First-principles data

dissociation of adsorbed CH3NHCCH2 into adsorbed CH2CNHCH2 and H on Co(0001) by r2SCAN+rVV10//rev-vdW-DF2 (remark: not checked against measurements) -> reaction energy relative to isolated adsorbed species, without coadsorbate interactions 0.04 eV